We ran DFT (PBEsol) on Ag3Sn (Pmmn) (D0a structure, axes b < c < a, in tension along [100], other stresses relaxed) (remark: not checked against measurements) and found that its engineering tensile strain at the peak stress is 10 %. We ran RPBE on Ge1 Te1 (No. 160) (polar rhombohedral structure, uniaxial tension along [2-1-10], other stresses relaxed) (remark: not checked against measurements; in r2SCAN an instability sets in before the peak) and found that its engineering tensile strain at the peak stress is 20 %. When Al1 Mo3 (No. 223) (Cr3Si-type phase, stretched in the [111] direction under uniaxial stress conditions) is calculated with DFT (PBEsol) (remark: not checked against measurements), the engineering tensile strain at the peak stress is 21.3 %. When Mo1 P1 (No. 187) (WC-type phase, stretched in the [0001] direction under uniaxial stress conditions) is calculated with DFT (PBEsol) (remark: not checked against measurements; in r2SCAN an instability sets in before the peak), the engineering tensile strain at the peak stress is 37.5 %. When Ni3 Si1 (No. 221) (L12-ordered, fully relaxed [100] tensile test) is calculated with RPBE (remark: not checked against measurements; in r2SCAN an instability sets in before the peak), the engineering tensile strain at the peak stress is 30 %. When Al1 Ni3 (No. 221) (L12-ordered, fully relaxed [100] tensile test) is calculated with RPBE (remark: not checked against measurements; in PBEsol an instability sets in before the peak), the engineering tensile strain at the peak stress is 35 %. When VN (Fm-3m) (in tension along [111], other stresses relaxed) is calculated with RPBE (remark: not checked against measurements; in r2SCAN the structure is unstable, or nearly so, even before it's strained; another distortion may set in much earlier; earlier instabilities weren't tested), the engineering tensile strain at the peak stress is 50 %. We ran DFT (PBEsol) on B2 Ti1 (No. 191) (AlB2-type phase, stretched in the [0001] direction under uniaxial stress conditions) (remark: not checked against measurements; in r2SCAN an instability sets in before the peak) and found that its engineering tensile strain at the peak stress is 35 %.